C (carbon) (Fd-3m), nearest-neighbor Be<sub>C</sub>–S<sub>C</sub> pair, charge -1, spin 1/2, about Cs symmetry, nucleus: C with 4 C at 1.53 to 1.56 Å, 2.48 Å from the atom with the most spin, mean of 2 alike; HSE06; ¹³C hyperfine A-tensor eigenvalue closest to zero 43.4 MHz; middle principal component of the carbon-13 HFC tensor (ordered by magnitude) 44.3 MHz; A(¹³C) principal value (largest in magnitude) 46.0 MHz; core polarisation term of the ¹³C isotropic HFCC 0.92 MHz
monoclinic ZrO2 (P21/c), C on O's site next to Ti on Zr's site, charge -1, spin 1/2, on the O site with 4 Zr at a mean 2.21 Å, about C1 symmetry, nucleus: C with 1 Ti at 1.99 Å and 3 Zr at 2.26 to 2.35 Å, part of the defect and with the most spin; HSE06 (remark: this charge is never the stable one); ¹³C hyperfine A-tensor eigenvalue closest to zero -21.7 MHz; middle principal component of the carbon-13 HFC tensor (ordered by magnitude) -23.2 MHz; A(¹³C) principal value (largest in magnitude) 148 MHz; core polarisation term of the ¹³C isotropic HFCC -69.4 MHz
alpha-aluminum oxide (R-3c), nearest-neighbor C<sub>O</sub>–Y<sub>Al</sub> pair, charge +3, spin 1/2, about C1 symmetry, nucleus: C with 2 O at 1.40 to 1.41 Å, 2 Al at 2.19 to 2.27 Å and 1 Y at 2.31 Å, part of the defect and with the most spin; HSE06; ¹³C hyperfine A-tensor eigenvalue closest to zero 44.6 MHz; middle principal component of the carbon-13 HFC tensor (ordered by magnitude) 47.1 MHz; A(¹³C) principal value (largest in magnitude) 259 MHz; core polarisation term of the ¹³C isotropic HFCC -80.4 MHz
4H-silicon carbide, nearest-neighbor Cl<sub>C</sub>–P<sub>Si</sub> pair, 4H polytype, charge -1, spin 1/2, on the hexagonal site of C and the quasi-cubic site of Si, about C1 symmetry, nucleus: C with 4 Si at 1.83 to 1.89 Å, 1.83 Å from the atom with the most spin; HSE06; ¹³C hyperfine A-tensor eigenvalue closest to zero 24.5 MHz; middle principal component of the carbon-13 HFC tensor (ordered by magnitude) 24.9 MHz; A(¹³C) principal value (largest in magnitude) 32.3 MHz; core polarisation term of the ¹³C isotropic HFCC -1.04 MHz